Simulation summary

a (100)-oriented anatase TiO$_{2}$/ZrO$_{2}$ superlattice (3 and 1 cation planes in turn, stress-free, space group P21/m, the ideal anatase cell's axes, single domain at 0 K and fixed strain) was studied in DFT (PBEsol) (remark: the same calculation in r2SCAN+rVV10 missed its lab check), where its mean static relative permittivity equals 57.8, its static dielectric constant perpendicular to the layers equals 75.6, its ε$_{s}$ along a equals 76.0, its static dielectric tensor component ε$_{bb}$ equals 68.2 and its static permittivity parallel to the c axis equals 29.3.
An ordered monolayer of the carboxylic acid C12H24O3 (R-COOH → RCOO* + H*, R = 11-hydroxyundecyl, H* on a surface anion) on bare wurtzite ZnO(10$\bar{1}$0) was studied in r2SCAN+rVV10 on rev-vdW-DF2 geometries (remark: not checked against measurements; a small difference, which magnifies errors), where its energy change per molecule added on taking the packing density from 2.98 to 3.98 per nm² (negative if energy is released) equals -2.4 eV and its energy change per molecule added on taking the packing density from 3.98 to 4.47 per nm² (negative if energy is released) equals -2.2 eV.
A Ga atom (bonded to 4 O; 3.82 Å from the defect) at an O vacancy (charge 0; the missing O was bonded to 1 In, 1 Ga and 1 Zn; nearest metals Ga at 1.6 Å, In at 1.6 Å, Zn at 2.0 Å, In at 3.3 Å and Zn at 3.4 Å) in amorphous phase of In-Ga-Zn-O with 2:1:2 cation stoichiometry was studied in DFT (r2SCAN) (remark: not checked against measurements; a learned potential made the glass; with the core hole its sign may differ), where its initial-state Ga 1s binding energy relative to the average for gallium in the defect-free film equals 0.01 eV and its initial-state Ga 1s core-level shift (CLS) from the same atom's binding energy in the pristine structure equals 0.07 eV.
An O atom (bonded to 1 In and 3 Zn; 3.32 Å from the defect) at interstitial H (charge -1; as a hydroxyl; nearest metals Zn at 2.5 Å, Zn at 2.5 Å, In at 2.6 Å, In at 2.9 Å and In at 3.1 Å) in amorphous In-Zn-O with In:Zn = 1:1 was studied in DFT (r2SCAN) (remark: not checked against measurements; a learned potential made the glass; it may ionize in a larger cell; metals trap two of the electrons, and in HSE06 such forms are almost never as stable as charge +1; includes a lasting rearrangement of the glass; without the cell's charged background, about 0.2 eV higher per unit of positive charge; with the core hole its sign may differ), where its initial-state O 1s binding energy relative to the average for oxygen in the defect-free film equals -0.18 eV and its initial-state O 1s core-level shift (CLS) from the same atom's binding energy in the pristine structure equals 0.01 eV.
Within transition-state theory on r2SCAN+rVV10, the etch step (*N)ZrF3 + HF(g) + H2O(g) → *NH + H2O(g) + ZrF4(g) (HF breaking the last Zr-N back bond, with H2O as the proton's relay; once the site has reacted with 2 HF; Zr in place of the reacting Si atom; the site also has a dative bond to *NH2) on β-Si$_{3}$N$_{4}$(0001) surface with 6.0 NH$_{2}$ groups and 6.0 NH groups per nm² (cell area 1.50 nm²) (remark: this method missed its lab check on barriers; a higher saddle may lie on the way; the products lie above the transition state) is found to have a log₁₀[k(25 °C)/s⁻¹] for reaction from the adsorbed complex of -5.5, a log₁₀[k(250 °C)/s⁻¹] for reaction from the adsorbed complex of 2.2 and a log₁₀[k(600 °C)/s⁻¹] for reaction from the adsorbed complex of 6.2.
Within PBEsol on HSE06 geometries, Zn on La's site in hexagonal La2O3 (P-3m1) (charge +1, spin 1, about Cs symmetry, nucleus: La with 7 O at 2.35 to 2.81 Å, 2.76 Å from the atom with the most spin, mean of 2 alike) (remark: a lower, rearranged state exists; the isotropic part lacks core polarization) is found to have a ¹³⁹La isotropic hyperfine coupling constant of -5.90 MHz and an anisotropic ¹³⁹La hyperfine coupling constant b (A∥ = a + 2b) of -0.43 MHz.
Ga on Hf's site next to Sc on Hf's site in HfZrO4 (Pc) (polar orthorhombic phase, Hf and Zr in alternate (001) planes, charge -1, spin 1/2, about C1 symmetry, nucleus: O with 1 Hf at 2.03 Å, 1 Ga at 2.06 Å and 1 Zr at 2.15 Å, 2.52 Å from the atom with the most spin) was studied in r2SCAN on HSE06 geometries (remark: this charge is never the stable one; in a test radical the isotropic part was over 25% off the all-electron value), where its ¹⁷O hyperfine coupling (A$_{xx}$ + A$_{yy}$ + A$_{zz}$)/3 equals -23.6 MHz and its ¹⁷O dipolar hyperfine coupling T (A∥ = a$_{iso}$ + 2T) equals -20.4 MHz.
Within HSE06 (relaxed in HSE06), amorphous In-Zn-O (In:Zn = 1:5) containing one interstitial N$_{2}$ molecule (adjacent to a void, where the charge 0 state is an N$_{2}$ molecule with no metal bound to either N, Fermi energy at the conduction band edge, relative to gaseous N$_{2}$) (remark: a learned potential made the glass; not checked against measurements; without dispersion; one site in one model; includes a lasting rearrangement of the glass) is found to have an E^f (q = 0) of 1.92 eV.
The point defect Cu$_\text{Sn}$ in rutile SnO$_{2}$ (defect charge -1, spin moment 2 μ$_{B}$, concentration 1·10²⁰ cm⁻³, neglecting scattering by free electrons and holes) was studied in PBEsol (partly with r2SCAN force constants) + T-matrix and Boltzmann transport (remark: the same calculation in r2SCAN missed its lab check on dopants that give free carriers; the defect's scattering is probably a little low; leaves out scattering by the defect's spin or reorientation), where its avg. phonon-defect relaxation rate 1/τ$_{def}$ (f = 1.5 THz) equals 0.73 ns⁻¹, its avg. phonon-defect relaxation rate 1/τ$_{def}$ (f = 2 THz) equals 2.5 ns⁻¹, its avg. phonon-defect relaxation rate 1/τ$_{def}$ (f = 3 THz) equals 39 ns⁻¹, its avg. phonon-defect relaxation rate 1/τ$_{def}$ (f = 4 THz) equals 51 ns⁻¹, its avg. phonon-defect relaxation rate 1/τ$_{def}$ (f = 6 THz) equals 57 ns⁻¹ and its avg. phonon-defect relaxation rate 1/τ$_{def}$ (f = 8 THz) equals 27 ns⁻¹.
Within PBE0-D3(BJ)/SMD//B3LYP-D4, Si–N bond cleavage in Si(OH)$_{3}$-N(CH$_{3}$)SiH$_{3}$ (a cluster model of SiCN) by HF together with H$_{3}$O⁺ in aqueous solution (3 more waters included explicitly, 1 mol dm⁻³ etchant with its components already associated, proceeds associatively) (remark: this method missed its lab check; ωB97M-V's Si-N barriers are far below those from measured etch rates) is found to have a Gibbs free energy barrier at 25 °C (largest rise from the reactants or any preceding minimum) of 25.4 kJ mol⁻¹ and a log10(k$_{Eyring}$/s⁻¹) per bond at 25 °C with 1 mol/L pre-associated etchant of 8.3.
Within HSE06 on r2SCAN geometries, tungsten-doped GeO$_{2}$ in the rutile (P42/mnm) structure (W on 4.17% of Ge sites, 1.5×10²¹ W atoms per cm³) (periodic neutral doping, host r2SCAN lattice, site symmetry 2/m 2/m 2/m, without spin-orbit coupling) (remark: not checked against measurements; another form is close in energy, and other methods may prefer it) is found to have a computed Ē(lowest majority-spin W d gap level) − E$_{VBM}$ of 1.98 eV, a computed bottom of the lowest majority-spin W d level in the gap (above the valence band edge) of 1.98 eV, a computed top of the lowest in-gap W d level in the majority-spin channel, above the VBM of 1.98 eV, a filling of the lowest majority-spin W d level in the forbidden gap of 100 % and a share on W of the lowest majority-spin W d level in the gap of 78 %.
The reaction Si-O + HF → Si-F + H-O of one molecule with one Si-O bond in non-crystalline Y$_{2}$Si$_{2}$O$_{7}$ (one reaction site chosen for a low transition state: 1.57 Å bond, attacked Si 4-fold coordinated by O, leaving O linked to 1 Si and 2 Y, making angles of 125° and 140° with the bond) was studied in r2SCAN+rVV10 (remark: this method missed its lab check on reaction energies; a learned potential made the glass; other bonds change too; the search is unsure in glasses with a metal; the attacked bond doesn't fully break), where its ΔG of reaction at 25 °C, 1 bar per gas equals 0.10 eV, its ΔG of reaction at 400 °C, 1 bar per gas equals 0.72 eV and its ΔG of reaction at 900 °C, 1 bar per gas equals 1.52 eV.
the F-43m phase of BP with Ge-for-B substitution at 6.25% of the B positions (doping level 2.7×10²¹ cm⁻³) (regularly spaced neutral dopants, constrained to the pristine r2SCAN cell, no SO coupling) was studied in LAK on r2SCAN geometries (remark: not checked against measurements), where its ratio of free-electron concentration to dopant concentration equals 1.
the gas-phase reaction Ir(iPr-amd)(CO)2 + NH3 → Ir(NH2)(CO)2 + HiPr-amd (iPr-amd: N,N'-diisopropylacetamidinato) was studied in PBE0-D3(BJ) (remark: not checked against measurements), where its entropy of reaction, ΔS$_{rxn}$ (T = 298 K, P = 1 bar) equals 41 J/(mol K).
W$_\text{Hf}$–La$_\text{Hf}$ in monoclinic HfO$_{2}$ (charge 0, spin 1/2, about C1 symmetry, nucleus: O with 1 W at 1.93 Å, 1 Hf at 2.09 Å and 1 La at 2.44 Å, 1.93 Å from the atom with the most spin) was studied in hybrid DFT (HSE06), where its ¹⁷O hyperfine coupling (A$_{xx}$ + A$_{yy}$ + A$_{zz}$)/3 equals 0.29 MHz, its ¹⁷O dipolar hyperfine coupling T (A∥ = a$_{iso}$ + 2T) equals -9.28 MHz, its ¹⁷O quadrupole coupling constant equals -3.42 MHz, its η$_{Q}$ equals 0.77, its net unpaired spin inside the atomic Voronoi polyhedron equals 0.057 electrons and its p-orbital spin population in the atom's PAW sphere equals 0.027 electrons.
As≡Si3 in place of •C≡Si3 near the {0001} 4H-SiC–SiO$_{2}$ interface (1.0 Å into the 4H-SiC from its (000$\bar{1}$) carbon-face interface with SiO$_{2}$ (interface 2)) was studied in TASK (remark: one site in one model; one charge is only metastable; the same calculation in HSE06 missed its lab check), where its ε(+1/0) − E$_{VBM}$, 4H-SiC equals -0.07 eV.
the reaction ScCp3* → ScCp2* + (Cp)* on Al/Sc-terminated Al3Sc(111) precovered with 3.4 C2H5 per nm² (supercell area of 2.03 nm²) was studied in harmonic transition-state theory on optB88-vdW//rev-vdW-DF2 (remark: the same calculation in rev-vdW-DF2 missed its lab check on clean surfaces' barriers; the layer rearranges into a higher form than its reference, and a lower one may exist; only an estimate, as no saddle converged; may be too fast, as any rise to the separated fragments isn't counted), where its log10(k$_{f}$/s⁻¹) at 200 °C equals 11.3, its log10(k$_{f}$/s⁻¹) at 300 °C equals 11.4 and its log10(k$_{f}$/s⁻¹) at 400 °C equals 11.4.
a bilayer of GaSe-type GaInS2 (S-In-Ga-S from the bottom) on SnSe2 in AbC CaaC stacking (sites lettered from the bottom, anions in capitals, strained to a common lattice) was studied in r2SCAN+rVV10 (remark: not checked against measurements), where its energy relative to AbC AbbA stacking equals 72.01 meV per unit cell, its perpendicular distance between facing atomic planes of neighbouring layers equals 3.800 Å and its ΔV (top vacuum − bottom vacuum) equals 340.1 mV.
Within RPBE, an isolated Bi adatom at a close-packed step edge of Mo(110) (remark: the same calculation in r2SCAN+rVV10 missed its lab check on barriers) is found to have an upper-terrace surface diffusion activation energy, hop mechanism of 0.469 eV, an E$_{a}$ for hopping along the step foot of 0.369 eV, a step-edge crossing barrier for a downward hop, referenced to the adatom at the upper edge of 0.696 eV, an Ehrlich–Schwoebel barrier for hopping (step-descent saddle energy minus terrace saddle energy) of 0.461 eV, a descent saddle-point energy for the exchange mechanism, relative to the upper-edge adsorption site of 0.985 eV and a step-edge (Ehrlich–Schwoebel) barrier for interlayer exchange, descent saddle minus terrace saddle of 0.749 eV.
An O atom (bonded to 2 Si at 1.64 to 1.65 Å with an angle of 142°; 2.3 Å from the defect's centre; 0.1 Å into the Si from the interface) at a regular Si-Si bond with added O (charge 0; 1.5 Å into the Si from the interface) in a stack of model 3 of the SiO$_{2}$/Si(001) interface was studied in PBEsol ΔSCF on HSE06 geometries (remark: atoms' shifts narrowly missed their lab check; one small model of the interface), where its E$_{B}$(O 1s, with defect) − E$_{B}$(O 1s, same atom without defect) equals 0.29 eV, its initial-state part of the defect-induced O 1s BE shift (same atom, with vs. without the defect) equals 0.11 eV and its ΔE$_{B}$^final(O 1s), screening term only, vs. the same atom without the defect equals 0.18 eV.
A surface Si atom (bonded to Si and 2 Ge, and to Cl of the adsorbate; 0.7 Å below the adsorbate-free surface's top heavy atom) beside intact adsorbed SiMe3Cl on uncovered (100) face of Si$_{0.5}$Ge$_{0.5}$, reconstructed into asymmetric dimers with primitive (2×2) periodicity (at a coverage of 0.82/nm²) was studied in r2SCAN on r2SCAN+rVV10 geometries (remark: one random arrangement of the alloy; at best metastable, as a reacted form is lower), where its Si Bader charge (ground state) equals 0.20 e and its Bader charge on core-ionised Si, counting the hole's positive charge equals -0.47 e.
a tetragonal PbZr$_{0.5}$Ti$_{0.5}$O$_{3}$(001) thin film (space group P4mm) with vanadium (001) top and bottom electrodes shorted together (16 cation planes thick, ending in (Zr,Ti)O2 below and PbO above, ordered alloy, bcc V strained to fit the film, single domain, polarized away from the top interface, at the interface that the polarization points toward) was studied in r2SCAN+rVV10 (remark: not checked against measurements; the electrode is strained by up to 5.3%; an interface reacted), where its d(outermost film cations–first electrode plane) equals 1.91 Å, its buckling of the interfacial electrode plane equals 0.00 Å, its net Bader charge on the half of the electrode adjacent to the interface equals 2.45 e/nm², its average net Bader charge of the outermost O in the film equals -1.32 e and its maximum vertical offset Δz of the film's O from its outermost cations (positive toward the electrode) equals -0.14 Å.
Within r2SCAN+rVV10, the band of the C-H stretch of CH3 bonded to N (2 modes per cell) at the reacting site after the step SiMe3(NMe2) → SiMe3* + NMe2* on pristine Cu(100) (1.0 nm² surface cell) (remark: not checked against measurements; the product may have lower forms) is found to have an absolute IR intensity A per cell (E-field perpendicular to the surface) of 48 km/mol.
Within LAK on r2SCAN geometries, an O atom (bonded to 2 In and 1 Ga at 1.82 to 2.20 Å) in amorphous phase of In-Ga-Zn-O with 3:1:1 cation stoichiometry (defect-free, melt-quenched sample 6) (remark: such values missed their lab check; a learned potential made the glass) is found to have a ¹⁷O NMR quadrupolar coupling parameter C_Q of 4.31 MHz.
Within r2SCAN + T-matrix, Ge on C's site in 3C-SiC (F-43m) (neutral) (remark: not checked against measurements) is found to have a f$_{res}$,min from the phonon scattering phase shifts, sharp or broad resonance of 5.4 THz.
the vapor-phase conversion of RhCl(PF3) into RhHClF(PF3) via HF oxidative addition was studied in PBE0-D3(BJ)//ωB97X-D3(BJ) (remark: the same calculation in ωB97M-V missed its lab check on transition metals' reaction enthalpies), where its Δ$_{r}$H(298 K) equals -34.2 kJ mol⁻¹.
Migration of the carbon interstitial in hexagonal NbSi$_{2}$ (P6$_{2}$22) was studied in RPBE on rescaled r2SCAN geometries (remark: not checked against measurements; by separate channels that join only at a higher energy), where its migration energy E$_{m}$ within the (001) plane excluding ZPE equals 0.86 eV and its diffusion barrier in the (001) plane with r2SCAN zero-point correction equals 0.85 eV.
Within hybrid DFT (HSE06), the point defect C$_\text{i}$ in cubic ordered Mg$_{0.75}$Cd$_{0.25}$Te (P$\bar{4}$3m) (atomically ordered alloy) is found to have a shortest C–Te bond length, q = +3 of 2.11 Å, a shortest C–Te bond length, q = +2 of 2.08 Å, a shortest C–Mg bond length, q = +1 of 2.05 Å, a shortest C–Te bond length, q = 0 of 2.03 Å, a shortest C–Mg bond length, q = -1 of 2.14 Å and a shortest C–Mg bond length, q = -2 of 2.10 Å.
Within DFT (PBEsol), layered hexagonal (held flat) GaN with Zn on 16.7% of the cation sites and Zr on 16.7% of the cation sites (clamped to the wurtzite phase's (0001) plane at -2% biaxial strain, one quasi-random Ga32Zn8Zr8N48 cell) (remark: not checked against measurements) is found to have an a-axis length of 3.202 Å and a cell parameter c of 5.284 Å.
Within DFT (r2SCAN), an O atom (bonded to 1 In and 2 Ga; 2.92 Å from the defect) at an O vacancy with one H 2.1 Å away (charge -1; as H on metal; the missing O was bonded to 2 Ga and 1 Zn; the metals nearest to the vacant site are Ga at 1.4 Å, Ga at 1.4 Å, Zn at 1.9 Å, Ga at 3.8 Å and In at 3.8 Å) in low-density a-InGaZnO$_{4}$ (ρ = 5.24 g/cm³) (remark: such values missed their lab check; a learned potential made the glass; metals trap two of the electrons, and in HSE06 such forms are almost never as stable as charge +1) is found to have a ¹⁷O NMR quadrupolar coupling parameter C_Q of 5.85 MHz and an asymmetry parameter η of the electric field gradient tensor of 0.57.
Within RPBE//rev-vdW-DF2, adsorbed SiHCl$_{3}$ on Si-terminated Mo$_{3}$Si(110) carrying 8.9 pre-adsorbed Cl per nm² (supercell area of 1.35 nm²) (remark: the same calculation in rev-vdW-DF2 missed its lab check on clean surfaces) is found to have a ΔE$_{ads}$ (negative for stable adsorption) of 0.11 eV.
An O atom (bonded to 2 In and 1 Ga; 3.23 Å from the defect) at an O vacancy (charge +2; the missing O was bonded to 4 In; nearest metals In at 2.2 Å, In at 2.4 Å, In at 2.6 Å, In at 2.7 Å and In at 3.5 Å) in amorphous In-Ga-O with In:Ga = 2:1 was studied in DFT (r2SCAN) (remark: not checked against measurements; a learned potential made the glass; without the cell's charged background, about 0.2 eV higher per unit of positive charge; with the core hole its sign may differ), where its initial-state O 1s binding energy relative to the average for oxygen in the defect-free film equals -0.33 eV and its initial-state O 1s core-level shift (CLS) from the same atom's binding energy in the pristine structure equals 0.21 eV.